First-principles data

formula	case	method	remark	result
the aqueous cleavage of the In-O bond of In(OH)2(H2O)-OSn(OH)3 (a cluster model of an oxide of In, Ga, Zn or Sn, such as IGZO or ITO) by HF	3 further explicit waters, etchant at 1 mol/L, a path on which the metal first binds the new group	PBE0-D3(BJ)/SMD//B3LYP-D4	this method missed its lab check; the change with temperature is unreliable; the metal has fewer neighbors than in many solids, so may react far more easily than its film; the metal may hold too few waters; ωB97M-V's barriers on metals are below measured ones; forms with a further bridge, which can be much lower, were left out	lg(k/s⁻¹) per bond from Eyring theory at 80 °C and c(etchant) = 1 mol/L 6.2
the aqueous cleavage of the In-O bond of In(OH)2(H2O)-OGa(OH)2(H2O) (a cluster model of an oxide of In, Ga, Zn or Sn, such as IGZO or ITO) by HF with H3O⁺	3 further explicit waters, etchant at 1 mol/L, its parts already together, a path on which the metal first binds the new group	r2SCAN-D4/SMD//B3LYP-D4	this method missed its lab check; the change with temperature is unreliable; the metal has fewer neighbors than in many solids, so may react far more easily than its film; the metal may hold too few waters; ωB97M-V's barriers on metals are below measured ones; forms with a further bridge, which can be much lower, were left out	log₁₀(k_TST/s⁻¹) per bond (80 °C, [preassociated etchant] = 1 M) 5.3
the aqueous oxidation of the Ge-H bond of GeH(GeH3)2-H (a cluster model of germanium) by H2O2 with HCl	3 further explicit waters, etchant at 1 mol/L, its parts already together, one-step oxidation	ωB97M-V/C-PCM//B3LYP-D4	this method missed its lab check; the change with temperature is unreliable; B3LYP-D4 and ωB97M-V disagree, so the saddle may be misplaced; ωB97M-V's barriers for Ge and SiGe are far above those from measured etch rates	log₁₀(k_TST/s⁻¹) per bond (80 °C, [preassociated etchant] = 1 M) -8.3
aqueous-phase oxidation of Si(GeH3)(OH)2-GeH3 (a cluster representing SiGe) at the Si-Ge bond by the HO2⁻ ion	3 extra explicit H2O, [etchant] = 1 M, multistep oxidation pathway	PBE0-D3(BJ)/SMD//B3LYP-D4	this method missed its lab check; the change with temperature is unreliable; ωB97M-V's barriers for Ge and SiGe are far above those from measured etch rates	lg(k/s⁻¹) per bond from Eyring theory at 80 °C and c(etchant) = 1 mol/L 6.2
Ge–Si bond oxidation by peracetic acid in water (GeH(SiH3)F–SiH3 cluster model of SiGe)	3 extra explicit H2O, [etchant] = 1 M, multistep oxidation pathway	LC-ωPBE-D3(BJ)/SMD//B3LYP-D4	this method missed its lab check; the change with temperature is unreliable; ωB97M-V's barriers for Ge and SiGe are far above those from measured etch rates	lg(k/s⁻¹) per bond from Eyring theory at 80 °C and c(etchant) = 1 mol/L -4.8
wet-etch step in which aqueous HF2⁻ breaks the Sn-O bond of the SnO2 cluster model Sn(OH)3-OSn(OH)3	explicit solvation by 3 further H2O, 1 mol dm⁻³ etchant, mechanism in which the metal first coordinates the new ligand	PBE0-D3(BJ)/SMD//B3LYP-D4	this method missed its lab check; the change with temperature is unreliable; the metal has fewer neighbors than in many solids, so may react far more easily than its film; the metal may hold too few waters; ωB97M-V's barriers on metals are below measured ones; forms with a further bridge, which can be much lower, were left out	lg(k/s⁻¹) per bond from Eyring theory at 80 °C and c(etchant) = 1 mol/L 6.6
reaction of H2O2 with Si(OSiH3)(OH)2–OSiH3 (model compound for SiO2) in water that cleaves the Si–O linkage but not the reagent's O–O bond	microsolvated by 3 extra waters, 1 mol/L etchant, associative route	ωB97M-V/C-PCM//B3LYP-D4	this method missed its lab check; the change with temperature is unreliable	lg(k/s⁻¹) per bond from Eyring theory at 80 °C and c(etchant) = 1 mol/L -1.5
the aqueous cleavage of the Ge-O bond of Ge(OH)2F-OGe(OH)3 (a cluster model of GeO2) by F⁻	3 further explicit waters, etchant at 1 mol/L, associative path	PBE0-D3(BJ)/SMD//B3LYP-D4	this method missed its lab check; the change with temperature is unreliable	lg(k/s⁻¹) per bond from Eyring theory at 80 °C and c(etchant) = 1 mol/L 4.8